According to PBEsol ΔSCF on r2SCAN+rVV10 geometries, an S atom (bonded to 4 Ta of the surface) of reacted H2S (split into S (on Ta) and 2 × H (on Ta)) on clean Ta(110) surface (adsorbed at a surface density of 0.81 × 10¹⁴ per cm²) (remark: not checked against measurements; other products may be lower) has a XPS chemical shift of S 2p3/2 vs. S bonded to 2 H in H$_{2}$S(g) (adsorbate-free surface work function added) of -3.69 eV.